First-principles data

HSE12s predicts that WV$_{4}$ [P$\bar{1}$, no. 2] has a theoretical energy band gap of 0.00 eV.

MS0 gives SnSeS$_{4}$ [P2/m, no. 10] a theoretical energy band gap of 1.32 eV.

PBEsol predicts that SrLaCuGa [F$\bar{4}$3m, no. 216] has a theoretical energy band gap of 0.00 eV.

r²SCAN+rVV10 gives LiAuAs$_{2}$ [C2/m, no. 12] a theoretical energy band gap of 0.28 eV.

HSE12s gives ordered ScGa$_{0.5}$Al$_{1.5}$ [Pmm2, no. 25] a theoretical energy band gap of 0.00 eV.

HSE06 gives La$_{2}$InGe [Fm$\bar{3}$m, no. 225] a theoretical energy band gap of 0.00 eV.

LDA gives Ba4Li3AgP4 [Imm2] a theoretical energy band gap of 0.70 eV.

GW (G0W0@PBE) predicts that ordered In$_{0.5}$Ga$_{0.5}$P [P3m1, no. 156] (at 0.5 GPa) has a theoretical energy band gap of 1.31 eV. In experiments on In0.5Ga0.5P (alloy, F-43m) at ambient pressure, the band gap is 1.9 eV (298 K, direct, random alloy (disordered Ga/In)).